{"compound": "La2Al3Ga", "space_group": "Pmm2", "method": "DFT (r2SCAN)", "formation energy [eV per atom]": -0.61}
{"compound": "Cd3SnSe2Te2", "space_group": "Fmm2", "method": "hybrid DFT (HSE06)", "formation energy [eV per atom]": -0.44}
{"compound": "rhombohedral Ge5HfN8", "space_group": "#166", "method": "DFT (LDA)", "formation energy [eV per atom]": -0.49}
{"compound": "rhombohedral In7P2As3Sb2", "space_group": "#160", "method": "PET-OMat-S (machine-learned potential)", "formation energy [eV per atom]": -0.17}